## β-Si3N4, C on the Si site adjacent to Al on the Si site (CSi–AlSi), charge 0, spin 1/2, about C1 symmetry, nucleus: Al with 4 N at 1.81 to 1.93 Å, part of the defect, 3.33 Å from the atom with the most spin
PBEsol on HSE06 geometries results
e²qQ/h of ²⁷Al: 5.30 MHz
∫(ρ↑ − ρ↓) dV over the atom's Voronoi cell: 0.001 electrons

## HfO2 in the polar orthorhombic Pca2_1 phase, (101)-oriented layer strained biaxially by -1%, whole-crystal polarization flip in which oxygen goes through the planes of metal atoms, by way of Pbcm
HSE06 on r2SCAN+rVV10 geometries results
remark: not checked against measurements
transition-state energy for polarization switching, relative to the initial polar state: 187.6 meV per formula unit

## amorphous SiO2 surface with an OH density of 4.1 nm⁻², reaction [C2H2N3]* + Ru(EtCp)2 → EtCp* + [C2H2N3]Ru(EtCp) (Ru(EtCp)2 = bis(ethylcyclopentadienyl)ruthenium) at a full inhibitor layer of 1,2,4-triazole (bound by triazole + OH* → C2H2N3* + H2O; 3.4 per nm²), less one molecule per cell,, 1.45 nm² surface unit cell
r2SCAN+rVV10 results
remark: not checked against measurements; one patch of a glass that a learned potential made; the by-product is still bonded; the slab has a lower form
energy of the byproduct-bound intermediate relative to the separated reactants: 1.31 eV

## am-In2O3, In atom (bonded to 5 O at 2.03 to 2.29 Å), defect-free, melt-quenched sample 2
HSE06 on r2SCAN geometries results
remark: such values missed their lab check, which had only other elements; a learned potential made the glass
¹¹⁵In C_Q: 282 MHz

## CCOH adsorbed on Ru(0001)
r2SCAN+rVV10//rev-vdW-DF2 results
remark: the same calculation in rev-vdW-DF2 missed its lab check
formation energy taking CH4(g), H2O(g) and H2(g) as reference states: 2.69 eV

## the gas-phase ligand exchange MoH2Cp2 + AlI3 → MoHCp2I + AlHI2
ωB97M-V//ωB97X-D3(BJ) results
remark: not checked against measurements
H(products) − H(reactants) at 298 K: 50.2 kJ/mol
free enthalpy of reaction ΔrG at 100 °C and 1 bar: 46.1 kJ/mol
free enthalpy of reaction ΔrG at 200 °C and 1 bar: 44.9 kJ/mol
free enthalpy of reaction ΔrG at 300 °C and 1 bar: 43.6 kJ/mol
free enthalpy of reaction ΔrG at 400 °C and 1 bar: 42.3 kJ/mol

## interstitial H in amorphous In-Ga-Zn oxide (In:Ga:Zn = 3:2:1), mean over 3 sites with 1 In around the site, Fermi level at the conduction band minimum, against ½H2
HSE06 hybrid DFT results
remark: a learned potential made the glass; not checked against measurements
E_form at charge -1 (only hydride sites included at charge -1): 1.30 eV

## GaN with 50% cation-site Sc doping in the layered-hexagonal (h-BN-type) phase, layers held planar, lattice-matched in plane to wurtzite (0001), biaxially strained by -3%, one SQS supercell (Ga24Sc24N48)
DFT (PBEsol) results
remark: not checked against measurements
a lattice parameter: 3.279 Å
unit-cell parameter c: 4.851 Å

## gaseous RuCl3, name: ruthenium trichloride
binary-encounter-Bethe (BEB) theory on Hartree-Fock orbitals with an ωB97M-V threshold results
remark: not checked against measurements; Hartree-Fock's electronic state may differ from DFT's
electron-impact TICS at 10 eV: 0.0108 Å²
electron-impact TICS at 12 eV: 0.242 Å²
electron-impact TICS at 15 eV: 1.50 Å²
electron-impact TICS at 20 eV: 4.63 Å²
electron-impact TICS at 30 eV: 8.88 Å²
electron-impact TICS at 50 eV: 12.4 Å²

## amorphous Ga-Zn mixed oxide with a molar Ga-to-Zn ratio of 5:1, O atom (bonded to 2 Ga and 1 Zn at 1.82 to 2.09 Å), defect-free, melt-quenched sample 2
r2SCAN with semicore states results
remark: such values missed their lab check; a learned potential made the glass
¹⁷O quadrupole coupling C_Q (eQV_zz/h): 5.86 MHz

## reaction Mo((CH3)3CN)2(N(CH3)2)2* + H* → Mo((CH3)3CN)2(N(CH3)2)* + HN(CH3)2* on Mo(110)
optB88-vdW//rev-vdW-DF2 results
remark: this method puts whole depositions too far uphill
reaction energy relative to isolated adsorbed species, without coadsorbate interactions: -0.25 eV

## solid Pt(C10H5F7NO)2 (C10H5F7NO has SMILES [O-]C(=Cc1ccccn1)C(F)(F)C(F)(F)C(F)(F)F), molecular crystal, space group P21/c, 2 formula units per primitive cell, hypothetical packing copied from the Pd analogue
r2SCAN+rVV10//rev-vdW-DF2 results
remark: the same calculation in rev-vdW-DF2 missed its lab check on differences between like compounds
energy of sublimation in the static-lattice approximation: 185.5 kJ/mol
latent heat of sublimation at 298 K, estimated by subtracting 2RT from the static energy: 180.5 kJ/mol

## polar orthorhombic (space group No. 29) Hf0.5Zr0.5O2 co-substituted with La (3.12% of cation sites) and Ga (3.12% of cation sites) plus compensating O-site vacancies (1.56% of O sites), σ = 0, Hf15Zr15LaGaO63 SQS (one configuration), monodomain, direction 1 = longest axis, direction 3 = +P defined from the fluorite structure
DFT (PBEsol) results
remark: not checked against measurements
33 component of the piezoelectric strain tensor d: -3.0 pm/V
31 component of the piezoelectric strain tensor d: -1.9 pm/V
32 component of the piezoelectric strain tensor d: -3.1 pm/V
15 component of the piezoelectric strain tensor d: -2.2 pm/V
24 component of the piezoelectric strain tensor d: 6.9 pm/V
thin-film piezoelectric coefficient d33,f along c, substrate-clamped: -4.62 pm/V

## lutetium silicide LuSi in Cmcm, no. 63, 0.2 at% Lu above stoichiometry
PBEsol + transition-state theory with r2SCAN vibrations results
remark: the same calculation in r2SCAN missed its lab check on diffusion in compounds; a lower path may exist
local Arrhenius slope at 300 °C, as an activation energy, of the net-transport (not tracer) diffusivity of Si in the a direction: 3.61 eV
log10 of the mass-transport (non-tracer) diffusion coefficient of Si along the a axis in cm²/s at 100 °C: -50.9
log10 of the mass-transport (non-tracer) diffusion coefficient of Si along the a axis in cm²/s at 300 °C: -33.9
log10 of the mass-transport (non-tracer) diffusion coefficient of Si along the a axis in cm²/s at 400 °C: -29.2

## tungsten carbide WC in P-6m2, no. 187, solute Cu atoms, Δμi ≤ 0 and vacancy E_f ≥ 0 as the only bounds on the rich limits, no limits from other compounds
RPBE on r2SCAN geometries results
remark: the same calculation in r2SCAN missed its lab check
activation energy for W-vacancy-mediated diffusion at equilibrium under W-rich conditions, referenced to the most stable site: 8.65 eV
activation energy for C-vacancy-mediated diffusion at equilibrium under W-rich conditions, referenced to the most stable site: 5.68 eV
activation energy for W-vacancy-mediated diffusion at equilibrium under C-rich conditions, referenced to the most stable site: 8.24 eV
activation energy for C-vacancy-mediated diffusion at equilibrium under C-rich conditions, referenced to the most stable site: 6.90 eV

## hafnium zirconium oxide HfZrO4 in Pc, no. 7, N interstitial (N(i)), ordered alloy, at the energy minimum of the migration path
DFT (PBEsol) results
remark: a rival form or path lies close; not checked against measurements
relaxation volume at charge -3, Fermi level at the top of the valence band: 10.0 Å^3
trace of the relaxation volume tensor for q = -3, EF at the CBM: 3.3 Å^3

## intermetallic Sr3Hg2 in P4/mbm, no. 127, relaxed using the r2SCAN functional
r2SCAN + Boltzmann transport with a constant mean free path results
remark: this method missed its lab check; a lower, magnetic state may exist; the mean Hall coefficient's sign depends on the scattering that is assumed; the bands' parts of the mean Hall coefficient nearly cancel, so unequal scattering could change even its sign
ordinary Hall effect (OHE) coefficient in a weak a-axis magnetic field at 295 K (negative for electrons): -3.99 ×10⁻¹⁰ m³/C
ordinary Hall coefficient R0 in the low-field limit (T = 295 K, H ∥ c, negative for electrons): 2.80 ×10⁻¹⁰ m³/C
ordinary ⟨RH⟩ (295 K, B → 0, orientation average): -1.73 ×10⁻¹⁰ m³/C

## gas-phase reaction MoF2 → MoF + F
PBE0-D3(BJ) results
d_reactant(Mo-F), leaving ligand: 1.871 Å
Σ(Wiberg-Mayer bond orders) to the leaving ligand: 0.79
relaxed force constant (1/compliance constant) of the scissile bond: 399 N/m
q_Bader(leaving ligand) in the reactant: -0.68 e
electronic dissociation energy to unrelaxed fragments: 500 kJ/mol

## Pca2₁ ZrO2 with 18.8% Sc on cation sites, compensated by vacancies on 4.69% of O sites, stress-free, single Zr26Sc6O61 special quasirandom structure, lowest-barrier path found without constraints for polarization reversal in 32 formula units
HSE06 on r2SCAN+rVV10 geometries results
remark: not checked against measurements; a more distorted form of the stress-free polar phase is lower
transition-state energy for polarization switching, relative to the initial polar state: 13.9 meV per formula unit

## hydrogenated amorphous silicon carbonitride (a-SiCN:H, 39 at.% H, Si36N22C28H54 cell), reaction Si-H + CH3OH → Si-OCH3 + H2 of one molecule with one Si-H bond, one representative site: d(Si–H) = 1.5 Å, attacked Si neighbors 1 H + 1 N + 2 C, leaving H neighbors 1 Si
transition-state theory on r2SCAN+rVV10 results
remark: not checked against measurements; the glass is a bond-switching model; no tunnelling or back reaction
common logarithm of the preexponential factor A in s⁻¹ (T = 900 °C, zero-point contribution included): 11.3

## atomic O adsorbed on Al-terminated γ-TiAl(110), 1.37 nm² surface supercell
rev-vdW-DF2 results
remark: lies above a mixture of thinner and denser layers in rev-vdW-DF2
work function at a coverage of 2.2 per nm²: 4.17 eV
average net Bader charge on each adsorbate at 2.2 nm^-2: -1.62 e
work function at a coverage of 4.4 per nm²: 4.11 eV
average net Bader charge on each adsorbate at 4.4 nm^-2: -1.63 e

## gas-phase dissociation SiMe2(OtBu)⁻ → SiMe(OtBu)⁻ + CH3
ωB97M-V//ωB97X-D3(BJ) results
remark: not checked against measurements
D(0 K): 3.18 eV

## splitting of gaseous SnO⁻ into a neutral tin atom and a singly charged oxygen anion
ωB97M-V//ωB97X-D3(BJ) results
remark: not checked against measurements; an atom's spin-orbit lowering may be too small
D(0 K): 4.42 eV

## amorphous AlOF, reaction Al(CH3)2* + F* → Al vacancy + AlF(CH3)2(g) at a top Al atom (originally bonded to 4 F and 2 O), in a rebuilt form of the surface, 1.39 nm² cell
ωB97M-V//r2SCAN+rVV10 results
remark: not checked against measurements; a state may be metastable; one site of one small amorphous model
desorption energy of the volatile etch product: 4.06 eV

## step in which adsorbed CH3CH(CH3)NC(CH3)O and adsorbed O react to give adsorbed CH3C(CH3)NC(CH3)O and adsorbed OH on Cu(111)
RPBE//rev-vdW-DF2 results
E_act vs. separately adsorbed reactants: 0.83 eV

## amorphous In-Ga-Zn oxide (In:Ga:Zn = 4:1:1), Zn atom (bonded to 4 O and 1 H; to 4 O without the defect; 2.24 Å from the defect) at interstitial H (charge -1; as H on metal; nearest metals In at 1.8 Å, In at 2.1 Å, Zn at 2.2 Å, Zn at 2.8 Å and Ga at 3.0 Å)
r2SCAN meta-GGA results
remark: not checked against measurements; a learned potential made the glass; the structure isn't a minimum in HSE06; usually not the lowest form at this charge; without the cell's charged background, about 0.2 eV higher per unit of positive charge; with the core hole its sign may differ
initial-state Zn 1s core-level binding energy shift relative to the Zn average in the defect-free film: 0.41 eV
Zn 1s BE shift (initial state only, same atom, defective minus pristine): 0.01 eV

## the gas-phase dissociative electron attachment e⁻ + BMe(OH)2 → B(OH)2 + CH3⁻
ωB97M-V//ωB97X-D3(BJ) results
remark: not checked against measurements
thermochemical threshold Eth(0 K): 4.51 eV

## substitutional nitrogen (N_O) near the interface in an amorphous HfO2-on-InGa3Zn2O8 stack, both layers amorphous, at a depth of 6.4 Å in amorphous InGa3Zn2O8 from interface 1
HSE06 hybrid DFT results
remark: one site in one model; shallow levels aren't counted
thermodynamically stable charge state with EF at the valence band maximum of amorphous InGa3Zn2O8: 1 e
stable charge state with the Fermi level at the conduction band minimum of a-InGa3Zn2O8: -1 e

## diamond cubic Si in Fd-3m, Mg on Si's site, net spin 2 μB at charge 0 and 1 μB at charge -1
HSE06 hybrid DFT results
remark: the spin is unsure; the carrier changes its orbital on the way; from an extrapolated curve; such barriers missed their lab check, and real ones can be far lower
classical h⁺ capture barrier (CCD curve crossing, q_initial = -1): 0.41 eV

## zinc blende InP, Nb on the In site (NbIn), charge state 0, 2 unpaired spins
HSE06 (partly with r2SCAN force constants) + T-matrix and Boltzmann transport results
remark: the same calculation in r2SCAN missed its lab check; leaves out scattering by the defect's spin or reorientation; from a small supercell, whose images affect the defect strongly
phonon thermal conductivity at 300 K and a defect density of 1 × 10¹⁷ cm⁻³: 71.7 W m-1 K-1
kL (300 K, defect conc. 1e18 cm⁻³): 71.1 W m-1 K-1
lattice heat conductivity for 1 × 10¹⁹ defects per cubic centimeter at 300 K: 66.3 W m-1 K-1
lattice contribution to the thermal conductivity at 300 K with 1 × 10²⁰ defects per cm³: 44.5 W m-1 K-1
phonon heat conductivity for 1 × 10²¹ defects per cubic centimeter at 300 K: 19.6 W m-1 K-1

## an isolated pair of neutral He and Cr atoms, lowest electronic state found, relative to the separate atoms
scalar-relativistic PBE0 results
remark: not checked against measurements
potential energy of interaction with the atoms 1.2 Å apart: 5.425 eV
potential energy of interaction with the atoms 1.3 Å apart: 3.648 eV
potential energy of interaction with the atoms 1.4 Å apart: 2.431 eV
potential energy of interaction with the atoms 1.5 Å apart: 1.667 eV
potential energy of interaction with the atoms 1.6 Å apart: 1.183 eV
potential energy of interaction with the atoms 1.8 Å apart: 0.662 eV

## scandium rhenium carbide Sc5Re2C7 in Cmmm, no. 65, r2SCAN cell and atomic positions, with b > a > c
DFT (PBEsol) results
ballistic conductance per unit area across the (111) plane: 0.287 ×10¹⁵ S/m²